Simulation summary

Mg3Pb3Se5Te in P3m1, no. 156
functional: DFT-r2SCAN
ΔEf: -0.89 eV/atom